First-principles data

r²SCAN run on TlBO₂ (R32) finished: ΔEf = -1.89 eV/atom
r²SCAN run on Li5NiOF5 (P4/mmm) finished: ΔEf = -2.79 eV/atom
r²SCAN run on Ni₃Ti₃Si₂B (P6̄2m) finished: ΔEf = -0.71 eV/atom
r²SCAN run on RbLiN₂O₆ (Cm) finished: ΔEf = -1.01 eV/atom